Computed values

crystal	space group	system	method	remark	result
SnSi	Pmma	-3% biaxial strain in the (010) plane, other dimensions held	GFN1-xTB (tight binding)	-	elastic strain energy 24.83 meV/atom; average of the two in-plane principal stresses (tension taken as positive) -5.223 GPa
NiPtSi2	Pmn21	+1.5% uniaxial strain along [010]	vdW-DF-cx	-	density of states N(E) averaged over approximately EF ± 0.2 eV 0.288 states/eV per atom; elastic strain energy 1.723 meV/atom; uniaxial stress (tension positive) 2.305 GPa
Pb2Si3	C2/m	-	TPSS	doubtful: it includes the strain energy of another functional's geometry	enthalpy of formation 0.39 eV atom⁻¹
PrBi2O4I	P4/mmm	-	DFT (r2SCAN)	-	density of states N(E) averaged over approximately EF ± 0.2 eV 0.284 states/eV per atom; spin polarization near EF 92.92 %; max. atomic spin moment ms 1.782 Bohr magnetons